DFT results

bare Ru(0001), reaction Cu(dmap)2 → Cu(dmap)* + dmap* (Cu(dmap)2 = bis(1-dimethylamino-2-propoxo)copper), 1.57 nm² cell; RPBE//r2SCAN+rVV10 (remark: r2SCAN+rVV10 missed its lab check on barriers; a higher saddle may lie on the way); ETS relative to the separated reactants -0.02 eV
clean copper (100) surface, reaction Hf(NEtMe)4 → C12H31HfN4* + H* (by C-H scission; Hf(NEtMe)4 = tetrakis(ethylmethylamido)hafnium), 1.01 nm² slab cell, gas phase at 10 Pa; transition-state theory on optB88-vdW//r2SCAN+rVV10 (remark: r2SCAN+rVV10 missed its lab check on sticking probabilities; assumes that the H is carried off; crowded by its periodic images); log10(net TOF / s⁻¹) at 150 °C, without competing reactions 2.6; log10(net TOF / s⁻¹) at 250 °C, without competing reactions 2.9; log10(net TOF / s⁻¹) at 350 °C, without competing reactions 1.7; log10(net TOF / s⁻¹) at 450 °C, without competing reactions 0.8
a-WO3 with 4.1 OH/nm² (W native oxide model), reaction Mo(PhEt)2 → Mo(PhEt)* + PhEt (Mo(PhEt)2 = bis(ethylbenzene)molybdenum), A = 1.46 nm² per cell; HSE06-D3(BJ)//r2SCAN+rVV10 (remark: r2SCAN+rVV10 missed its lab check on barriers; a lower path may exist; from a constrained structure, not a true saddle; its electronic state is in doubt; one patch of a glass that a learned potential made); ETS relative to the separated reactants -0.66 eV
amorphous Si3N4 with 4.3 NH2 and 4.3 NH per nm², reaction N-H* + Ir(acac)3 → N-Ir(acac)2* + Hacac (Ir(acac)3 = tris(acetylacetonato)iridium), 2.33 nm² cell, gas at 10 Pa; transition-state theory on rev-vdW-DF2//r2SCAN+rVV10 (remark: this method missed its lab check on sticking probabilities; its edge-sharing tetrahedra may be unusually reactive; one patch of a glass that a learned potential made; the slab has a lower form); Arrhenius activation energy for reaction from the adsorbed state (250 °C) 1.69 eV; lg(k/s⁻¹) for the reaction starting from the adsorbed state, 250 °C -4.2; log kb (base 10, backward reaction, s⁻¹) at 250 °C 4.8; base-10 logarithm of the reactive sticking coefficient, 250 °C -15.9